{"compound": "methylated amorphous SiO2 (a model of SiOCH), with 2.8 Si-CH3 and 1.4 OH per nm², carrying the product of Ru(chd)(CO)3 → Ru(chd)(CO)2* + CO", "system": "H2 adsorbed, 1.45 nm² cell", "method": "r2SCAN+rVV10", "remark": "one patch of a glass that a learned potential made; the slab may have a lower form", "supercell dipole moment change due to adsorption, positive when the positive end points to the vacuum [e Å]": -0.01, "ZPE correction to the adsorption energy [eV]": 0.04, "ΔS_ads (harmonic, 250 °C, 1 bar) [J/(mol K)]": -61}
{"compound": "amorphous Al2O3 film surface with an areal OH density of 7.2/nm²", "system": "benzaldehyde adsorbed, 1.11 nm² cell", "method": "r2SCAN+rVV10", "remark": "one patch of a glass that a learned potential made; the slab has a lower form", "supercell dipole moment change due to adsorption, positive when the positive end points to the vacuum [e Å]": 0.48, "ZPE correction to the adsorption energy [eV]": 0.05, "ΔS_ads (harmonic, 250 °C, 1 bar) [J/(mol K)]": -186}
{"compound": "a-Si3N4 with 4.3 NH2/nm² and 4.3 NH/nm²", "system": "bis(diethylamino)silane adsorbed, 2.33 nm² cell", "method": "r2SCAN+rVV10", "remark": "one patch of a glass that a learned potential made; the slab has a lower form", "supercell dipole moment change due to adsorption, positive when the positive end points to the vacuum [e Å]": -0.09, "ZPE correction to the adsorption energy [eV]": 0.04, "ΔS_ads (harmonic, 250 °C, 1 bar) [J/(mol K)]": -207}
{"compound": "clean Mo(110)", "system": "HfCl4 adsorbed, 1.12 nm² cell", "method": "r2SCAN+rVV10", "supercell dipole moment change due to adsorption, positive when the positive end points to the vacuum [e Å]": 0.24, "change in work function upon adsorption [eV]": -0.43, "ZPE correction to the adsorption energy [eV]": 0.01, "ΔS_ads (harmonic, 250 °C, 1 bar) [J/(mol K)]": -176}